| Compound | Space group | System | Functional | Calculated direct gap Eg,dir [eV] |
|---|---|---|---|---|
| PbCN₂ | P6₃/mmc, No. 194 | using the SnCN₂ cell parameters | HSE06 hybrid DFT | 2.906 |